First-principles data

[HSE06 (partly with r2SCAN force constants) + T-matrix and Boltzmann transport] wurtzite zinc(II) oxide, boron substitutional on zinc, charge state +1, free-carrier scattering neglected, defect concentration 1 × 10²⁰ cm⁻³ (remark: the same calculation in r2SCAN missed its lab check on dopants that give free carriers; the defect's scattering is probably a little low): average phonon-defect relaxation rate 1/τ at 1.5 THz, force-constant change only = 1.5 ns⁻¹, average phonon-defect relaxation rate 1/τ at 2 THz, force-constant change only = 4.3 ns⁻¹, average phonon-defect relaxation rate 1/τ at 3 THz, force-constant change only = 41 ns⁻¹, average phonon-defect relaxation rate 1/τ at 4 THz, force-constant change only = 65 ns⁻¹
[HSE06 (partly with r2SCAN force constants) + T-matrix and Boltzmann transport] Si (silicon), Ti at a substitutional site (Ti_Si), N_defect = 1E+20 cm-3, zero defect charge (remark: the same calculation in r2SCAN missed its lab check; from a small supercell, whose images affect the defect strongly): average phonon-defect relaxation rate 1/τ at 1 THz, force-constant change only = 0.35 ns⁻¹, average phonon-defect relaxation rate 1/τ at 1.5 THz, force-constant change only = 2.0 ns⁻¹, average phonon-defect relaxation rate 1/τ at 2 THz, force-constant change only = 8.3 ns⁻¹, average phonon-defect relaxation rate 1/τ at 3 THz, force-constant change only = 210 ns⁻¹, average phonon-defect relaxation rate 1/τ at 4 THz, force-constant change only = 220 ns⁻¹, average phonon-defect relaxation rate 1/τ at 6 THz, force-constant change only = 120 ns⁻¹
[HSE06 (partly with r2SCAN force constants) + T-matrix and Boltzmann transport] 3C-silicon carbide, K atom occupying a Si lattice site (K_Si), 1 × 10^20 defects per cm^3, each with charge +1 and 2 unpaired electrons, no phonon scattering by free carriers (remark: the same calculation in r2SCAN missed its lab check on dopants that give free carriers; the defect's scattering is probably a little low; leaves out scattering by the defect's spin or reorientation): average phonon-defect relaxation rate 1/τ at 2 THz, force-constant change only = 0.86 ns⁻¹, average phonon-defect relaxation rate 1/τ at 3 THz, force-constant change only = 6.0 ns⁻¹, average phonon-defect relaxation rate 1/τ at 4 THz, force-constant change only = 42 ns⁻¹, average phonon-defect relaxation rate 1/τ at 6 THz, force-constant change only = 230 ns⁻¹, average phonon-defect relaxation rate 1/τ at 8 THz, force-constant change only = 130 ns⁻¹, average phonon-defect relaxation rate 1/τ at 12 THz, force-constant change only = 98 ns⁻¹
[PBEsol (partly with r2SCAN force constants) + T-matrix and Boltzmann transport] c-boron arsenide, Cr atom occupying a B lattice site (Cr_B), neutral defect with 3 unpaired electrons, concentration 1 × 10²⁰ cm⁻³ (remark: the same calculation in r2SCAN missed its lab check; leaves out scattering by the defect's spin or reorientation; from a small supercell, whose images affect the defect strongly; rough, as an atom is too loosely held to be harmonic): average phonon-defect relaxation rate 1/τ at 1.5 THz, force-constant change only = 100 ns⁻¹, average phonon-defect relaxation rate 1/τ at 2 THz, force-constant change only = 49 ns⁻¹, average phonon-defect relaxation rate 1/τ at 3 THz, force-constant change only = 51 ns⁻¹, average phonon-defect relaxation rate 1/τ at 4 THz, force-constant change only = 150 ns⁻¹, average phonon-defect relaxation rate 1/τ at 6 THz, force-constant change only = 78 ns⁻¹, average phonon-defect relaxation rate 1/τ at 8 THz, force-constant change only = 66 ns⁻¹
[r2SCAN + T-matrix and Boltzmann transport] beta-Ga2O3 (space group C2/m), As on O's site, threefold (two tetrahedral Ga neighbors) O site, charge -1, As relaxed off the site, no free-carrier scattering, 1e20 defects/cm³ (remark: this method missed its lab check on dopants that give free carriers; the defect's scattering is probably a little low): average phonon-defect relaxation rate 1/τ at 1.5 THz, force-constant change only = 8.2 ns⁻¹, average phonon-defect relaxation rate 1/τ at 2 THz, force-constant change only = 55 ns⁻¹, average phonon-defect relaxation rate 1/τ at 3 THz, force-constant change only = 120 ns⁻¹, average phonon-defect relaxation rate 1/τ at 4 THz, force-constant change only = 110 ns⁻¹, average phonon-defect relaxation rate 1/τ at 6 THz, force-constant change only = 110 ns⁻¹
[PBEsol (partly with r2SCAN force constants) + T-matrix and Boltzmann transport] InP (indium phosphide), H atom occupying a P lattice site (H_P), charge state +2, off-center H, free-carrier scattering neglected, defect concentration 1×10²⁰ cm⁻³ (remark: the same calculation in r2SCAN missed its lab check on dopants that give free carriers; the defect's scattering is probably a little low): average phonon-defect relaxation rate 1/τ at 0.5 THz, force-constant change only = 0.51 ns⁻¹, average phonon-defect relaxation rate 1/τ at 1 THz, force-constant change only = 26 ns⁻¹, average phonon-defect relaxation rate 1/τ at 1.5 THz, force-constant change only = 110 ns⁻¹, average phonon-defect relaxation rate 1/τ at 2 THz, force-constant change only = 77 ns⁻¹, average phonon-defect relaxation rate 1/τ at 3 THz, force-constant change only = 140 ns⁻¹
[HSE06 (partly with r2SCAN force constants) + T-matrix and Boltzmann transport] α-alumina (space group R3̄c, rhombohedral), C atom occupying an O lattice site (C_O), charge state +4, off-site C (interstitial–vacancy-like), free-carrier scattering neglected, defect concentration 1×10²⁰ cm⁻³ (remark: the same calculation in r2SCAN missed its lab check on dopants that give free carriers; the defect's scattering is probably a little low): average phonon-defect relaxation rate 1/τ at 2 THz, force-constant change only = 3.5 ns⁻¹, average phonon-defect relaxation rate 1/τ at 3 THz, force-constant change only = 24 ns⁻¹, average phonon-defect relaxation rate 1/τ at 4 THz, force-constant change only = 130 ns⁻¹, average phonon-defect relaxation rate 1/τ at 6 THz, force-constant change only = 370 ns⁻¹, average phonon-defect relaxation rate 1/τ at 8 THz, force-constant change only = 320 ns⁻¹, average phonon-defect relaxation rate 1/τ at 12 THz, force-constant change only = 300 ns⁻¹
[PBEsol (partly with r2SCAN force constants) + T-matrix and Boltzmann transport] zinc-blende BP (space group F-43m), F on P's site, neutral, F relaxed off the site, 1e20 defects/cm³ (remark: the same calculation in r2SCAN missed its lab check; from a small supercell, whose images affect the defect strongly): average phonon-defect relaxation rate 1/τ at 1.5 THz, force-constant change only = 0.31 ns⁻¹, average phonon-defect relaxation rate 1/τ at 2 THz, force-constant change only = 1.2 ns⁻¹, average phonon-defect relaxation rate 1/τ at 3 THz, force-constant change only = 35 ns⁻¹, average phonon-defect relaxation rate 1/τ at 4 THz, force-constant change only = 76 ns⁻¹, average phonon-defect relaxation rate 1/τ at 6 THz, force-constant change only = 130 ns⁻¹, average phonon-defect relaxation rate 1/τ at 8 THz, force-constant change only = 130 ns⁻¹